First-principles data

Compound & Symmetry & Case & Functional & Remark & Result \\
\hline
chalcopyrite CdSnAs2 & I-42d & (110) surface, 6.5 Å film & PBEsol+D3(BJ) & doubtful: it includes the strain energy of another functional's geometry & surface energy γ 0.80 J/m^2 \\
LaBiFe2O6 & R3, no. 146 & iron-site cadmium (CdFe) (site 1 of 2), sublattice concentration 1/6 & DFT-PBE & - & total spin magnetic moment of the cell 3.997 μ_B; largest on-site spin moment 3.758 μ_B \\
MoTe2 & P21/m & sheet, 2 layers & DFT (LDA) & - & density of states within about 0.2 eV of the Fermi energy 0.322 states/eV per atom \\
Ti3Co2NiGeSi2 & Pm, no. 6 & - & DFT (r2SCAN) & doubtful: it includes the strain energy of another functional's geometry & E_form -0.72 eV atom⁻¹ \\
Pb3SnI8 & P2/m, no. 10 & - & r2SCAN+D3(BJ) & doubtful: it includes the strain energy of another functional's geometry & E_form -0.95 eV atom⁻¹ \\
ordered Sb2Se1.5Te1.5 & Pm, no. 6 & - & GLLB-SC & - & electron effective mass 0.14 m0 \\
CsCl & - & (110) film, about 14 Å thick, with Br for the outermost Cl & DFT (LDA) & - & E_vac − E_VBM 5.20 eV \\
Zr3SiO8 & Cmmm, no. 65 & zirconium-site bismuth (BiZr) (site 2 of 2), sublattice concentration 1/6 & DFT-PBE & doubtful & total spin magnetic moment of the cell 0.333 μ_B; largest on-site spin moment 0.056 μ_B \\
HfSeTe & P3m1, no. 156 & - & PBE+D3(BJ) & - & mean atomic volume 26.5 Å3/atom \\
SnSi2CGe2 & Imm2, no. 44 & - & DFT (LDA) & - & E_form 0.39 eV atom⁻¹ \\
TiIrSi & Pnma & - & PET-MAD-S 1.6 (machine-learned potential) & - & E_form -1.10 eV atom⁻¹ \\
Hf3S4Se2 & Cm, no. 8 & nanosheet, 2-layer & vdW-DF-cx & doubtful & electron effective mass 0.39 m0 \\